formula; symmetry; case; functional; remark; result
hafnium zirconium oxide (HfZrO4); Pc, no. 7; nearest-neighbor Si_Hf–Sr_Hf pair, polar orthorhombic phase, Hf and Zr in alternate (001) planes, charge -1, spin 1/2, about C1 symmetry, nucleus: Sr with 8 O at 2.35 to 2.93 Å, part of the defect, 4.54 Å from the atom with the most spin; DD-PBE0 on HSE06 geometries; "this charge is never the stable one; the sign means little, as η is near 1"; quadrupole coupling eQVzz/h of ⁸⁷Sr -67.3 MHz
A-La2O3; -; nearest-neighbor Sr_La–H_i pair, charge -1, spin 1/2, about Cs symmetry, nucleus: Sr with 7 O at 2.44 to 2.87 Å and 1 H at 2.71 Å, part of the defect, 2.71 Å from the atom with the most spin; r2SCAN on HSE06 geometries; this charge is never the stable one; "quadrupole coupling eQVzz/h of ⁸⁷Sr 52.3 MHz; net spin on the atom (in its Voronoi cell) -0.003 electrons"
tetragonal SrTiO3; -; Ir_Ti, charge 0, spin 1/2, about C1 symmetry, nucleus: Sr with 12 O at 2.65 to 2.87 Å, 3.38 Å from the atom with the most spin; PBEsol on HSE06 geometries; "some of the distortion may be the host's own; the sign means little, as η is near 1"; quadrupole coupling eQVzz/h of ⁸⁷Sr -6.16 MHz